{"formula": "rhombohedral Al17Mg2", "sg": "R-3m", "xc": "r2SCAN meta-GGA", "formation energy per atom [eV atom⁻¹]": 0.10}
{"formula": "Ba4SnTe5", "sg": "I4", "xc": "r2SCAN+rVV10", "formation energy per atom [eV atom⁻¹]": -1.71}